Simulation summary

α-cristobalite SiO2 (101) with a trimethylsiloxy grafting density of 2.4 nm⁻² and a surface OH density of 2.4 nm⁻², C atom (in a molecule with no bond to the surface; bonded to 2 H, N and C; one of 4 alike) of intact adsorbed Hf(NEtMe)4, θ = 0.61 nm⁻² by PBEsol ΔSCF on r2SCAN+rVV10 geometries (remark: not checked against measurements; one of several forms of this termination) => ΔBE(C 1s) vs. gas-phase TEMAHf (reference C bonded to 2 H, N and C) -0.68 eV